Q: What does PBE give for tantalum ruthenium germanide (TaRuGe) (P-62m, No. 189)?
A: The volumetric mass density is 12.61 g cm⁻³, the cohesion energy is 6.55 eV atom⁻¹ and the total DOS at the Fermi energy is 0.74 per eV per atom.

Task: estimate the r²SCAN result for MnCoSb (R-3m).
Answer: mean atomic volume 16.4 Å^3/atom